## titanium nitride, on the lattice of HfN
PBE results
remark: without LO-TO splitting
top optical phonon: 283 cm⁻¹

## ZrTiGe4O12 [C2]
rigid-ion Morse (force field) results
remark: without LO-TO splitting
top optical phonon: 1036 cm⁻¹